DFT results

With r2SCAN+rVV10, we obtain for BaCaCuSb₂ [#36] a colour CIELAB (L*) of 62, a colour CIELAB (a*) of 1, a colour CIELAB (b*) of -3 and a colour CIELAB (C*) of 3.
With DFT-r2SCAN, we obtain for stannite Cu₂BeSnS₄ a field gradient Vzz (Cu) of -1.87 ×10²¹ V/m², a field gradient's asymmetry (Cu) of 0.00, a quadrupole coupling size (Cu) of 9.96 MHz, a highest NQR line (Cu) of 4.98 MHz, a field gradient Vzz (Be) of -0.011 ×10²¹ V/m² and a field gradient's asymmetry (Be) of 0.00.